Computed values

| compound | space group | case | theory | remark | result |
|---|---|---|---|---|---|
| the reaction Rh(hfac)(CO)2* + O* → Rh(CO)2* + CF3C(O)2CHC(CF3)O* on Rh(111) | - | hfac: hexafluoroacetylacetonate | harmonic transition-state theory on rev-vdW-DF2 | this method missed its lab check on barriers; the saddle is only one stage's, and another may be higher; DFT didn't follow the whole path | log10 of the forward rate constant in s⁻¹ (200 °C, per site at unit coverages) -1.3; log10 of the forward rate constant in s⁻¹ (300 °C, per site at unit coverages) 1.1; log10 of the forward rate constant in s⁻¹ (400 °C, per site at unit coverages) 2.7; log10 of the backward rate constant in s⁻¹ (300 °C, per site at unit coverages) 9.7 |
| Au(111) + 0.9 F nm⁻² (terrace) | - | etch step *Au + *F → AuF(g) (the Au is an adatom, and takes F from the terrace), 1.16 nm² supercell | rev-vdW-DF2//r2SCAN+rVV10 | not checked against measurements | reaction energy (to the separated products) 2.19 eV; reaction energy (to the adsorbed products, before desorption) -0.12 eV; desorption energy of the gaseous product 2.31 eV; reaction energy (to the adsorbed product in its lowest form found) -0.38 eV; desorption energy of the gaseous product (from its lowest adsorbed form found) 2.57 eV |
| gallium mononitride | - | Pt_Ga defect, total magnetic moment 2 μB for q = -1 and 1 μB for q = -2 | r2SCAN meta-GGA | one charge would lose its carrier to a band; such energies were too low in their lab check | vertical photoionization energy (electron release from charge -2) 0.59 eV; vertical emission energy if radiative (hole capture at charge -2) 1.77 eV |
| isolated slab with 8 metal-atom layers built from bulk ferroelectric Pca21 HfO2 in the (011) orientation | - | polar c axis, NH2⁻ groups added to the positive face and H⁺ ions to the negative face, 1 of each per 37 Å² surface cell | one-shot HSE06 on r2SCAN+rVV10 orbitals and geometries | not checked against measurements; sensitive to the arrangement of H; the k-mesh can miss a band edge | electron affinity (from the bulk band edge, polarization's positive face) 1.64 eV; electron affinity (from the bulk band edge, polarization's negative face) 0.68 eV |
| a-HfO2-coated a-SiO2 | - | O atom (bonded to 3 Hf at 2.04 to 2.09 Å; 2.2 Å from the defect's centre; 5.2 Å into the amorphous HfO2 from the interface) at an O vacancy (charge +1; spin moment 1 μB; 5.5 Å into the amorphous HfO2 from the interface) in a stack | HSE06 ΔSCF | atoms' shifts narrowly missed their lab check; one small model of the interface; the mean of any spin-split line | core-level O 1s binding-energy shift (relative to the mean line inside the amorphous HfO2 without the defect) 0.22 eV |
| gas-phase reaction SnMe4 + NH3 → SnMe3(NH2) + CH4 | - | - | ωB97M-V//PBE0-D3(BJ) | not checked against measurements; the barrier from the reactants' complex may be much higher | activation enthalpy at 298 K (one step, from separated reactants) 172.0 kJ/mol; Gibbs energy of activation at 298 K and 1 bar (one step, from separated reactants) 212 kJ/mol; Gibbs energy of activation at 500 K and 1 bar (one step, from separated reactants) 238 kJ/mol; Gibbs energy of activation at 700 K and 1 bar (one step, from separated reactants) 264 kJ/mol |
| elementary step AlHBr2* → AlBr2* + H* at the Al/Sc-terminated (111) surface of Al3Sc | - | - | harmonic transition-state theory on r2SCAN+rVV10//rev-vdW-DF2 | the same calculation in rev-vdW-DF2 missed its lab check on barriers | log10 of the forward rate constant in s⁻¹ (200 °C) 11.8; log10 of the forward rate constant in s⁻¹ (300 °C) 11.9; log10 of the forward rate constant in s⁻¹ (400 °C) 11.9; log10 of the backward rate constant in s⁻¹ (300 °C, per site at unit coverages) 9.0; log10 of the reaction probability per collision from the gas (300 °C) 0.0 |
| TaC(001)/m-HfO2(001)/TaC(001) stack with an interstitial N | - | interface 1, 2.0 Å from the electrode's surface plane, 7.5×10¹³ /cm² | GGA-PBEsol | one site in one model; the defect moves or rebonds away from this site | number of Bader electrons that the electrode gains from the defect -1.16; Bader charge of the N atom -1.54 e |
| loss of one H atom from adsorbed CCHCH2CHCCH2CH2CHO to the Ir(111) surface, leaving CCHCH2CHCCH2CH2CO* and H* | - | - | r2SCAN+rVV10//rev-vdW-DF2 | not checked against measurements | reaction energy (each species adsorbed separately) -0.90 eV |
| interstitial H in a-InGaZnO4 cooled at a rate of 270 K ps⁻¹ | - | in charge state -1, bonded as H–O(Ga)(In)2 with O–Ga 2.03 Å and O–In 2.26, 2.27 Å, next O 1.6 Å from H | r2SCAN meta-GGA | a learned potential made the glass; this method's wavenumbers just missed their lab check | harmonic O-H stretch wavenumber 2788 cm-1; O-H bond length 1.012 Å; Bader charge of H 0.62 e |
| one Co atom on free-standing pristine monolayer 1H-WS2 | - | - | r2SCAN+rVV10 | this method missed its lab check | binding energy (at its deepest site, against the free atom, positive if bound) 2.15 eV; energy relative to the free atom (at the transition state for passing through) 0.98 eV; energy relative to bulk Co (at its deepest site) 2.75 eV; energy relative to bulk Co (at the transition state for passing through) 5.88 eV |
| gaseous NFCl | - | name: chlorofluoronitrogen | ωB97M-V//ωB97X-D3(BJ) | a ground state's spin is unsure | Cl 3p share of the extra electron's orbital in the fragmented anion 96 %; root-mean-square radius of the extra electron's orbital in the fragmented anion 1.3 Å |
| clean RuAl(110) surface | - | C atom (bonded to O and W, and to 2 Ru and Al of the surface; one of 3 alike) of intact adsorbed W(CO)6, adsorbed at an areal density of 1.00/nm² | PBEsol ΔSCF on r2SCAN+rVV10 geometries | its lab check passed, but had no case like this; at best metastable, as a reacted form is lower | core-level C 1s binding energy (from the Fermi level, calibrated to one measured line) 285.58 eV |
| non-crystalline In–Ga–Zn oxide with [In]:[Ga]:[Zn] = 2:2:1 | - | O atom (of a hydroxyl; neighbours Ga at 1.93 Å (which has 5 O), In at 2.19 Å (6 O); H at 1.001 Å; 1.0 Å from the defect) at interstitial H (charge -1; as a hydroxyl; nearest metals Ga at 2.3 Å, In at 2.5 Å, In at 2.7 Å, In at 2.9 Å and Zn at 3.2 Å) | r2SCAN ΔSCF | a learned potential made the glass; metals trap two of the electrons, and in HSE06 such forms are almost never as stable as charge +1; without the cell's charged background, about 0.2 eV higher per unit of positive charge | core-level O 1s binding-energy shift (relative to its element's mean in the defect-free film) 0.51 eV |
| CH3-functionalized α-cristobalite SiO2(101) with 4.9 Si–CH3 sites/nm² | - | F atom (in FXe; bonded to Xe) of reacted XeF2 (split into CH3FXe (with CH3 from the slab, with no bond to the surface) and F (on Si)), adsorbed at an areal density of 0.61/nm² | PBEsol ΔSCF on r2SCAN+rVV10 geometries | not checked against measurements; other products may be lower | core-level F 1s binding-energy shift (relative to F bonded to Xe in gaseous XeF2) -4.13 eV |
| aqueous Ga-P scission with HF as the etching species (Ga(OH)2(H2O)-PH2 cluster for GaP) | - | 2 additional explicit waters, etchant concentration 1 mol/L, via initial coordination of the entering group to the metal | ωB97M-V/C-PCM//B3LYP-D4 | this method missed its lab check; includes the metal's uptake of water; the metal may hold too few waters | Gibbs energy of the reactant complex relative to the separated reactants (25 °C) -13.3 kJ/mol; Gibbs energy of the first transition state relative to the separated reactants (Ga-F forms, Ga-O breaks and 2 H transfers, 25 °C) 19.1 kJ/mol; Gibbs energy of the first intermediate relative to the separated reactants (with the bond whole and a new group other than water on the metal, 25 °C) -31.3 kJ/mol; Gibbs energy of the second transition state relative to the separated reactants (H transfer, 25 °C) 36.6 kJ/mol; Gibbs energy of the second intermediate relative to the separated reactants (with the bond whole and a new group other than water on the metal, 25 °C) -18.4 kJ/mol; Gibbs energy of the product complex relative to the separated reactants (25 °C) -33.5 kJ/mol |
| nitrogen vacancy (V_N) in the vicinity of the Al2O3/Al0.25Ga0.75N(0001) interface | - | 6.1 Å deep in Al0.25Ga0.75N from interface 2, the N-polar (000-1) face of Al0.25Ga0.75N in contact with Al2O3, coordinated by 1 Al and 3 Ga | HSE06 hybrid DFT | one site in one model; this method missed its lab check; includes rebonding | vertical level above valence band of Al0.25Ga0.75N (charge 0 to -1) 4.33 eV; relaxation energy after the vertical transition (charge 0 to -1) 0.79 eV; vertical level above valence band of Al0.25Ga0.75N (charge -1 to 0) 2.73 eV; relaxation energy after the vertical transition (charge -1 to 0) 0.80 eV; mass-weighted displacement ΔQ between the charge states (0/-1) 6.3 amu^½ Å |
| Cu3Al | Pmmn | Al_i defect, hollow-site interstitial rather than dumbbell, minimum-energy such site found, lattice a < b | r2SCAN + dilute-defect thermodynamics | not checked against measurements | effective (Arrhenius) formation energy at 300 °C (stoichiometric crystal) 3.84 eV; effective (Arrhenius) formation energy at 300 °C (0.2 at.% excess Al) 3.58 eV; effective (Arrhenius) formation energy at 300 °C (0.2 at.% excess Cu) 4.11 eV |
| non-crystalline In–Ga–Zn oxide with [In]:[Ga]:[Zn] = 2:1:3 | - | Zn atom (bonded to 4 O; to 3 O without the defect; 2.22 Å from the defect) at an O vacancy (charge +2; the missing O was bonded to 1 In and 2 Zn; nearest metals Zn at 2.2 Å, Zn at 2.3 Å, In at 2.4 Å, Zn at 3.1 Å and In at 3.1 Å) | r2SCAN meta-GGA | not checked against measurements; a learned potential made the glass; without the cell's charged background, about 0.2 eV higher per unit of positive charge; with the core hole its sign may differ | initial-state Zn 1s binding-energy shift (relative to its element's mean in the defect-free film) 0.55 eV; initial-state Zn 1s binding-energy shift (relative to the same atom without the defect) -0.70 eV |
| 2-atom Ru cluster on the W(110) surface | - | lowest-energy structure found, unreacted with the surface | r2SCAN+rVV10 | this method missed its lab check | binding energy per atom against isolated adatoms (positive if bound) -0.06 eV; energy to detach one atom as an isolated adatom -0.13 eV; energy per atom relative to the bulk metal 0.13 eV; binding energy per atom against free atoms (positive if bound) 6.54 eV |
| BPSG with an atomic ratio B:P:Si = 3:2:14 (modeled as Si28B6P4O75) | - | reaction P-O + NH3 → P-NH2 + H-O of one molecule with one P-O bond, search over bonds of this kind, lowest result | r2SCAN on r2SCAN+rVV10 geometries | the same calculation in r2SCAN+rVV10 missed its lab check on reaction energies; the glass is a bond-switching model | reaction energy (from the free gas and the empty glass, negative if favourable) -0.45 eV |
| IrCl(CO)3 on the Si-terminated IrSi(011) surface (axes b < a < c) | - | - | detailed balance with unit sticking on optB88-vdW//rev-vdW-DF2 | the same calculation in rev-vdW-DF2 missed its lab check on binding energies; some starts fell apart, so it may be short-lived | log10 of the desorption rate constant in s⁻¹ (200 °C) -12.0; log10 of the desorption rate constant in s⁻¹ (300 °C) -6.8; log10 of the desorption rate constant in s⁻¹ (400 °C) -3.2 |
| L10 TiGa | P4/mmm | - | RPBE | not checked against measurements | electron-phonon coupling constant λ 0.351; transport electron-phonon coupling constant λ_tr (along a) 0.342; transport electron-phonon coupling constant λ_tr (along c) 0.562; logarithmic average phonon energy ω_log 18.9 meV |
| amorphous Ga-Zn oxide (Ga:Zn = 1:5) | - | - | r2SCAN meta-GGA | a learned potential made the glass | share of Zn atoms with coordination number 3 4 %; share of Zn atoms with coordination number 4 87 %; share of Zn atoms with coordination number 5 9 % |